Calculated properties

DFT (r2SCAN) run on tetragonal Co4Fe [I4/m, No. 87] finished: magnetic moment = 2.10 μB per atom; vs experiment: Fe0.2Co0.8 (alloy): saturation moment per atom = 1.95 μB
BEEF-vdW run on tetragonal SrNaP [P4/nmm, No. 129] finished: magnetic moment = 0.00 μB per atom
DFT (r2SCAN) run on orthorhombic Ga2Sc3 [Immm, No. 71] finished: magnetic moment = 0.22 μB per atom
DFT (r2SCAN) run on rhombohedral NbSrO2 [R-3, No. 148] finished: magnetic moment = 0.08 μB per atom
r2SCAN+rVV10 run on monoclinic IrRuTeO6 [P21/c, No. 14] finished: magnetic moment = 0.00 μB per atom
DFT (r2SCAN) run on monoclinic VCuRb2O4 [P21/c, No. 14] finished: magnetic moment = 0.00 μB per atom
DFT (r2SCAN) run on Cu2NbO4F [Pnnm] finished: magnetic moment = 0.00 μB per atom
DFT (r2SCAN) run on monoclinic RuAl2O5 [P21/c, No. 14] finished: magnetic moment = 0.00 μB per atom
DFT (r2SCAN) run on tetragonal Sn5Mn9Nb5Ti [I-4, No. 82] finished: magnetic moment = 1.28 μB per atom
r2SCAN+U run on monoclinic InCoBaO4 [Pc, No. 7] finished: magnetic moment = 0.00 μB per atom
DFT (r2SCAN) run on monoclinic NbTiMgTlNaTe5 [Pm, No. 6] (remark: the magnetic order is undecided) finished: magnetic moment = 0.11 μB per atom
r2SCAN+rVV10 run on Sc2Se3 [Fddd] finished: magnetic moment = 0.00 μB per atom